Simulation summary

rhombohedral Zn2Mg2BaGe2 [R-3m, #166], Sb_Ge, sublattice concentration 1/8
functional: SOGGA
D(E) averaged from about 0.4 eV below to about 0.4 eV above EF: 0.247 states/eV per atom

tetragonal Ga2Pd5Mg [I4/mmm, #139]
functional: DFT-LDA
D(E) averaged from about 0.4 eV below to about 0.4 eV above EF: 0.273 states/eV per atom

cubic In7Pd3 [Im-3m, #229], Sn_In (4-fold site), sublattice concentration 1/28
functional: HSE
D(E) averaged from about 0.4 eV below to about 0.4 eV above EF: 0.194 states/eV per atom

trigonal Al3CrHf3Ge2 [P31m, #157]
functional: vdW-DF-cx
D(E) averaged from about 0.4 eV below to about 0.4 eV above EF: 0.521 states/eV per atom

1T-ZrTe2
functional: HISS
D(E) averaged from about 0.4 eV below to about 0.4 eV above EF: 0.120 states/eV per atom

monoclinic Al7Mg2Ba3 [C2/m, #12]
functional: r2SCAN+rVV10
D(E) averaged from about 0.4 eV below to about 0.4 eV above EF: 0.413 states/eV per atom

cubic InAgZr6 [Pm-3, #200], Mg_In, sublattice concentration 1/4
functional: vdW-DF2
D(E) averaged from about 0.4 eV below to about 0.4 eV above EF: 1.081 states/eV per atom

monoclinic Zr3GeSi [C2/m, #12], Sb_Si, sublattice concentration 1/6
functional: HSE
D(E) averaged from about 0.4 eV below to about 0.4 eV above EF: 0.562 states/eV per atom

orthorhombic Pt6Pd2W [Immm, #71]
functional: mBEEF
D(E) averaged from about 0.4 eV below to about 0.4 eV above EF: 0.858 states/eV per atom

Cu3Sn [P63/mmc], Au substituting for Sn, 16.7% Au
functional: GGA-PBEsol
D(E) averaged from about 0.4 eV below to about 0.4 eV above EF: 0.294 states/eV per atom

orthorhombic SnCu4Y2Ge3 [C222, #21], Zn_Cu (site 3 of 3), sublattice concentration 1/12
functional: HSE
D(E) averaged from about 0.4 eV below to about 0.4 eV above EF: 0.231 states/eV per atom

triclinic Au3AgTa8 [P1, #1]
functional: HSE
D(E) averaged from about 0.4 eV below to about 0.4 eV above EF: 0.608 states/eV per atom

tetragonal Pd5Y2Si2 [P4/mmm, #123]
functional: GGA-PBEsol
D(E) averaged from about 0.4 eV below to about 0.4 eV above EF: 0.349 states/eV per atom

Ba2AgZn3In4 [C222], Al substituting for In (site 2 of 3), 1 in 12
functional: HSE
D(E) averaged from about 0.4 eV below to about 0.4 eV above EF: 0.464 states/eV per atom

hexagonal Co3LuB2 [P6/mmm, #191], Y_Lu, sublattice concentration 1/6
functional: r2SCAN+SOC
D(E) averaged from about 0.4 eV below to about 0.4 eV above EF: 0.559 states/eV per atom

orthorhombic IrWNb6 [Amm2, #38], Sn_Nb (site 2 of 4), 8.33% Sn-doped
functional: rev-vdW-DF2
D(E) averaged from about 0.4 eV below to about 0.4 eV above EF: 0.767 states/eV per atom

monoclinic Ni3PtCo2 [C2/m, #12], V_Co^{0} (next to 6 Co and 6 Ni), cell size N_atoms = 36
functional: optPBE-vdW
D(E) averaged from about 0.4 eV below to about 0.4 eV above EF: 1.259 states/eV per atom
spin polarization ratio near the Fermi energy: -60.01 %
total magnetization of the cell: 32.3 μ_B
maximum local spin moment: 1.822 μ_B

C15 Co2Nb, Sb_Co, 25% Sb-doped
functional: HSE
D(E) averaged from about 0.4 eV below to about 0.4 eV above EF: 0.684 states/eV per atom

Ti6Cu4In3Pb3 [Amm2]
functional: GGA-PBEsol
D(E) averaged from about 0.4 eV below to about 0.4 eV above EF: 0.746 states/eV per atom

tetragonal In4La3Ge [I4/mcm, #140], In_La^{0} (10-fold site), cell size N_atoms = 32
functional: GGA-PBEsol
D(E) averaged from about 0.4 eV below to about 0.4 eV above EF: 0.638 states/eV per atom

orthorhombic Zn8Ag2Ir [Immm, #71], Pt_Ag, sublattice concentration 1/8
functional: GGA-PBEsol
D(E) averaged from about 0.4 eV below to about 0.4 eV above EF: 0.266 states/eV per atom

monoclinic PdPtBa4Br2 [P2/m, #10]
functional: GGA-PBEsol
D(E) averaged from about 0.4 eV below to about 0.4 eV above EF: 0.512 states/eV per atom

orthorhombic Ni4TiHf2Si4 [Immm, #71], Si_Ni^{0}, cell size N_atoms = 33
functional: OFR2
D(E) averaged from about 0.4 eV below to about 0.4 eV above EF: 0.465 states/eV per atom

cubic CoRuV6 [Pm-3, #200], Cu_Co, sublattice concentration 1/4
functional: GGA-PBEsol
D(E) averaged from about 0.4 eV below to about 0.4 eV above EF: 0.940 states/eV per atom